A surface Zn atom (bonded to 3 O; 1.4 Å below the adsorbate-free surface's top heavy atom) beside reacted H2O (split into OH (on Ga and In) and H (on O)) on clean amorphous InGaZnO₄ (adsorbate coverage of 0.86 per nm²) was studied in HSE06 ΔSCF on r2SCAN+rVV10 geometries (remark: its lab check passed, but had no case like this; one small patch, and a learned potential made the glass; its calibration, in a metal, may not carry over; other products may be lower), where its BE(Zn 2p3/2) relative to E_vac of the surface prior to adsorption (single-line experimental calibration) equals 1028.37 eV.